Computed values

At the DFT-PBEsol level, YNiPtB2C (Cmmm) (2 + 2 superlattice) shows a density of states within about 0.4 eV of the Fermi energy of 0.380 states/eV per atom.

According to DFT-PBEsol, CuPdAu2Ni2Sn4 (P3m1) (1 + 1 superlattice) has a density of states within about 0.4 eV of the Fermi energy of 0.345 states/eV per atom.

According to DFT-r2SCAN, CrB-type YGe (Cmcm) has a density of states within about 0.4 eV of the Fermi energy of 0.469 states/eV per atom.

According to r2SCAN+SOC, tetragonal NiPt2Zn (P4/mmm) (remark: doubtful: the cells may be in different spin or electronic states, so their differences needn't come from the stated change) has a density of states within about 0.4 eV of the Fermi energy of 0.886 states/eV per atom.

At the r2SCAN+SOC level, tetragonal Ta2Ti2WRu3 (P4mm) ((2+2) SL) shows a density of states within about 0.4 eV of the Fermi energy of 0.490 states/eV per atom.

According to DFT-HSE06, La4MgAgPb2 (P4/nmm) (2 + 2 superlattice) has a density of states within about 0.4 eV of the Fermi energy of 0.647 states/eV per atom.

At the DFT-r2SCAN level, cubic W3Sn (Pm-3n) shows a density of states within about 0.4 eV of the Fermi energy of 0.500 states/eV per atom.

According to vdW-DF-cx, tetragonal yttrium chromate(V) (YCrO4) (I41/amd) has a density of states within about 0.4 eV of the Fermi energy of 0.415 states/eV per atom, a spin polarisation of the electronic states near the Fermi level of 92.52 % and a highest spin moment of any atom of 0.847 μ_B.